Calculated properties

L12 ZrAl$_{3}$ [Pm-3m, #221], using the ZrPt$_{3}$ cell parameters; optB88-vdW (remark: without LO-TO splitting); top optical phonon 330 cm-1
WTiSi$_{2}$C$_{4}$ [P3m1, #156]; HSE06 hybrid DFT (remark: without LO-TO splitting); top optical phonon 873 cm-1
TiHf$_{2}$O$_{6}$ [P-31m, #162]; WC (remark: without LO-TO splitting); top optical phonon 745 cm-1
CGeSi4 [P3m1]; GFN1-xTB (tight binding) (remark: without LO-TO splitting); top optical phonon 692 cm-1
spinel CdIn2O4 [Fd-3m], +1% uniaxial strain along [001]; DFT (PBEsol) (remark: without LO-TO splitting); top optical phonon 579 cm-1
Cu$_{2}$IrHg [P4/mmm, #123], using the Cu$_{2}$IrZn cell parameters; PET-OMAD-S (machine-learned potential) (remark: without LO-TO splitting); top optical phonon 270 cm-1
tetragonal BiOBr [P4/nmm]; PBEsol+U (remark: without LO-TO splitting); top optical phonon 461 cm-1
TaW$_{2}$Mo [Immm, #71], external pressure of 4 GPa; HSE06 hybrid DFT (remark: without LO-TO splitting); top optical phonon 266 cm-1